Co1 Fe4 Mn2 Ni5 in Pmm2, No. 25 by GGA-PBEsol → magnetic moment 1.2 μB per atom
Ni7 Pd1(11-20) slab in R-3m, No. 166, 3.8 Å film by GGA-PBEsol → magnetic moment 0.7 μB per atom
Ni4 Pd1 Pt3(110) slab in P4mm, No. 99, 3.8 Å film by HSE06 (remark: doubtful: the cells may be in different spin or electronic states, so their differences needn't come from the stated change) → magnetic moment 0.7 μB per atom
Gd1 Si1, (010) film, about 8 Å thick, with Zr for the outermost Gd by GGA-PBEsol → magnetic moment 1.8 μB per atom
anti-ThCr2Si2-type Gd2BiO2(100) slab, 3.9 Å film by HSE06 → magnetic moment 2.9 μB per atom
Ni8 Sb1 in I4/mmm, No. 139 by MVS → magnetic moment 0.5 μB per atom
Mn1 S6 Te2 in C2/m, No. 12, sheet, 1 layer by HSEsol → magnetic moment 0.3 μB per atom
Co5 Ni6 Pd1 in Cmmm, No. 65 by HSE06 → magnetic moment 1.3 μB per atom
Fe2 P1(001) slab in Pnma, No. 62, 12.9 Å film by r²SCAN → magnetic moment 1.0 μB per atom
Fe2 Ge2 Y1 in I4/mmm, No. 139 by optB88-vdW → magnetic moment 0.2 μB per atom
HoNiGe2 in Cmcm by r²SCAN → magnetic moment 0.9 μB per atom
TiHf2NbO8 in Cmmm by MS-PBEl → magnetic moment 0.1 μB per atom